First-principles data

optB88-vdW//rev-vdW-DF2 gives the reaction Rh(cod)(Cp)* → Rh(cyclo[CCHCHCHCH])(cod)* + H* on Rh(111) precovered with 7.6 CO per nm² (1.57 nm² cell, cod: 1,5-cyclooctadiene) (remark: the same calculation in rev-vdW-DF2 missed its lab check on clean surfaces' barriers) a forward barrier Ea,fwd, referenced to the adsorbed reactant of 0.92 eV and a transition-state destabilization relative to the clean surface, both energies referenced to the gas (positive = less stable) of -0.50 eV.
r²SCAN+rVV10//rev-vdW-DF2 predicts that the SiHI2–H bond-breaking step SiH2I2* → SiHI2* + H* on Si-terminated TaSi2(10-12) with 7.9 CH3 nm⁻² preadsorbed (slab cell with a surface area of 1.53 nm²) (remark: the same calculation in rev-vdW-DF2 missed its lab check on clean surfaces' barriers; the surface itself rearranges; an adsorbed state may be short-lived; it may split as it lands; the layer has a lower arrangement that the search missed; the saddle is mainly another motion than the bond's breaking) has a forward barrier Ea,fwd, referenced to the adsorbed reactant of 0.58 eV.
optB88-vdW//rev-vdW-DF2 predicts that HCOOH(ad) → CHOH(ad) + O(ad) on EtCp/Ir(211) (EtCp precoverage 1.6 × 10¹⁴ cm⁻²) (slab cell with a surface area of 1.82 nm²) (remark: the same calculation in rev-vdW-DF2 missed its lab check on clean surfaces' barriers) has a forward barrier Ea,fwd, referenced to the adsorbed reactant of 0.65 eV and an Ea of the reverse step, with the products adsorbed apart as the reference of 1.33 eV.
RPBE//rev-vdW-DF2 predicts that the reaction Zr(N(CH3)2)(Cp)* → Zr(N(CH3)2)* + (Cp)* on Al-terminated D023-ZrAl3(110) has a forward barrier Ea,fwd, referenced to the adsorbed reactant of 1.80 eV.
RPBE//rev-vdW-DF2 predicts that the reaction MoO2(acac)2* → MoO2(CH3C(O)CC(CH3)O)(acac)* + H* on Mo(110) precovered with 9.1 O per nm² (1.75 nm² cell, acac: acetylacetonate) (remark: the barrier may be too high, as the path starts above the reactants' lowest state) has a forward barrier Ea,fwd, referenced to the adsorbed reactant of 1.33 eV, an Ea,app (from the gas-phase reactant) of 0.01 eV and a transition-state destabilization relative to the clean surface, both energies referenced to the gas (positive = less stable) of 2.05 eV.
rev-vdW-DF2 predicts that the bond scission of adsorbed (CH3)3CNH2 that gives CH3C(CH2)(CH3)NH2* and H* on platinum (111) (remark: this method missed its lab check) has a forward barrier Ea,fwd, referenced to the adsorbed reactant of 0.84 eV and an Ea,app (from the gas-phase reactant) of -0.72 eV.
r²SCAN+rVV10//rev-vdW-DF2 predicts that the reaction SiH3N(CH3)2* → SiH2N(CH3)2* + H* on Ru/Si-terminated CsCl-type RuSi(110) precovered with 7.2 Cl per nm² (0.97 nm² cell) (remark: the same calculation in rev-vdW-DF2 missed its lab check on clean surfaces' barriers; the surface itself rearranges; the layer rearranges into a higher form than its reference, and a lower one may exist; the barrier may be too high, as the path starts above the reactants' lowest state) has a forward barrier Ea,fwd, referenced to the adsorbed reactant of 0.46 eV.
optB88-vdW//rev-vdW-DF2 gives hydrogen loss from adsorbed SiH2I2 (SiH2I2* → SiHI2* + H*) on the Si-terminated C54-TiSi2(111) slab carrying 3.7 preadsorbed N(CH3)2/nm² (slab cell with a surface area of 1.36 nm²) (remark: the same calculation in rev-vdW-DF2 missed its lab check on clean surfaces' barriers; it may split as it lands) a forward barrier Ea,fwd, referenced to the adsorbed reactant of 1.02 eV.